At the r2SCAN level, MgZr$_2$In$_5$ in Pbam, no. 55 shows an absolute value of the nuclear quadrupole coupling constant of zirconium of 2.08 MHz and a highest ν$_{NQR}$(Zr) of 0.551 MHz. According to r2SCAN, Sc$_2$Pd$_4$GaSn in R$\bar{3}$m, no. 166 has an absolute value of the nuclear quadrupole coupling constant of gallium of 5.95 MHz, a highest ν$_{NQR}$(Ga) of 2.98 MHz, a V$_{zz}$(Sn) of -0.27 ×10²¹ V/m² and a Sn quadrupolar asymmetry parameter η$_Q$ of 0.00. At the r2SCAN level, V2NiPd8 in C2/m shows an absolute value of the nuclear quadrupole coupling constant of nickel of 15.8 MHz and a highest ν$_{NQR}$(Ni) of 7.91 MHz. According to r2SCAN, La3TiAs5 in P63/mcm has an absolute value of the nuclear quadrupole coupling constant of titanium of 16.9 MHz and a highest ν$_{NQR}$(Ti) of 3.62 MHz.